{"formula": "interstitial O in non-crystalline Ga-Zn oxide of metal ratio Ga:Zn = 1:5", "case": "at a site where it rests at charge 0 as a peroxide ion, with O bonded to Zn at 1.93 Å, Zn at 2.08 Å, and O bonded to Zn at 1.94 Å, Zn at 1.98 Å", "xc": "HSE06", "remark": "a learned potential made the glass; not checked against measurements, and a related check on crystals missed; a single hole may be bound too weakly; one site in one model; includes a lasting rearrangement of the glass; a lower form of another sort isn't counted", "effective correlation energy U [eV]": -1.40}
{"formula": "N_O in low-density a-InGaZnO4 (5.53 g/cm³)", "case": "at an O site originally bonded to In at 2.13 Å, In at 2.16 Å, In at 2.22 Å, In at 2.34 Å", "xc": "r2SCAN", "remark": "a learned potential made the glass; not checked against measurements, and a related check on crystals missed; a single hole may be bound too weakly; one site in one model", "effective correlation energy U [eV]": 0.10}
{"formula": "interstitial O2 in amorphous Ga-Zn-O (Ga:Zn = 1:2)", "case": "at a site beside a void where it rests at charge 0 as a triplet O2 molecule, with O bonded to no metal, and O bonded to no metal", "xc": "HSE06", "remark": "a learned potential made the glass; not checked against measurements, and a related check on crystals missed; one site in one model; includes a lasting rearrangement of the glass", "effective correlation energy U [eV]": -0.10}
{"formula": "self-trapped-hole peroxide state (q = +2) in a-In-Ga-Zn-O with In:Ga:Zn = 1:4:1", "case": "on atoms within a few Å of an O site at the top of the valence band, originally bonded to Ga at 1.80 Å, In at 2.07 Å, Zn at 2.09 Å", "xc": "HSE06", "remark": "a learned potential made the glass; not checked against measurements, and a related check on crystals missed; a single hole may be bound too weakly; one site in one model; includes a lasting rearrangement of the glass", "effective correlation energy U [eV]": -1.54}
{"formula": "interstitial H near the interface of SiO2 on Si0.75Ge0.25(110) strained to Si", "case": "0.1 Å into the Si0.75Ge0.25 from interface 2, bonded to 2 Si at charge +1, bonded to 1 Si at charge -1", "xc": "HISS", "remark": "one site in one model; its depth differs with its charge; the same calculation in HSE06 missed its lab check", "effective U for charge state 0 [eV]": -0.40}
{"formula": "oxygen vacancy close to the interface between amorphous Al2O3 and (-201) β-Ga2O3", "case": "4.4 Å into the amorphous Al2O3 from interface 2, at a site bonded to 3 Al", "xc": "TASK", "remark": "one site in one model; a nearby site is lower; a lower state of another sort isn't counted; a lower structure may be missing; the same calculation in HSE06 missed its lab check", "effective U for charge state +1 [eV]": 0.66}
{"formula": "interstitial O in amorphous In-Ga oxide (In:Ga = 1:2)", "case": "at a site where it rests at charge 0 as a peroxide ion, with O bonded to Ga at 1.91 Å, Ga at 1.94 Å, and O bonded to Ga at 1.99 Å, Ga at 2.03 Å", "xc": "HSE06 (relaxed in HSE06)", "remark": "a learned potential made the glass; not checked against measurements, and a related check on crystals missed; one site in one model", "effective correlation energy U [eV]": -0.88}
{"formula": "oxygen vacancy near the a-Al2O3/a-In3GaZn2O8 interface", "case": "0.1 Å into the amorphous In3GaZn2O8 from interface 1, at a site bonded to 1 Al + 1 Ga + 1 In", "xc": "HSE06", "remark": "one site in one model; a lower structure may be missing; this method missed its lab check", "effective U for charge state +1 [eV]": -1.19}
{"formula": "interstitial O near the interface of amorphous Al2O3 on amorphous InGaZn4O7", "case": "1.4 Å into the amorphous Al2O3 from interface 2, bonded to 2 Al + 1 In at charge +1, bonded to 2 Al + 1 In at charge -2", "xc": "TASK", "remark": "one site in one model; the defect moves or rebonds away from this site; its depth differs with its charge; the same calculation in HSE06 missed its lab check", "effective U for charge state 0 [eV]": 0.88, "effective U for charge state -1 [eV]": -0.45}
{"formula": "O vacancy near the interface of HfO2/SiO2 on the (001) surface of Si", "case": "2.2 Å into the amorphous SiO2 from interface 4, the lower (001) face of Si against SiO2, at a site bonded to 2 Si", "xc": "r2SCAN", "remark": "one site in one model; a nearby site is lower; a lower state of another sort isn't counted; the same calculation in HSE06 missed its lab check", "effective U for charge state +1 [eV]": 0.37}
{"formula": "interstitial O in amorphous In2O3", "case": "at a site where it rests at charge 0 as a peroxide ion, with O bonded to In at 2.13 Å, In at 2.32 Å, and O bonded to In at 2.18 Å, In at 2.20 Å, In at 2.47 Å", "xc": "HISS", "remark": "a learned potential made the glass; not checked against measurements, and a related check on crystals missed; a single hole may be bound too weakly; one site in one model", "effective correlation energy U [eV]": 0.30}
{"formula": "single Si vacancy in the near-interface region of Si4O5N2 on (001)-oriented Si", "case": "8.9 Å into the Si from interface 2, at a site bonded to 4 Si", "xc": "HISS", "remark": "one site in one model; a nearby site is lower; a lower state of another sort isn't counted; the defect moves or rebonds away from this site; a broken-symmetry spin state; the same calculation in HSE06 missed its lab check", "effective U for charge state -1 [eV]": 0.27}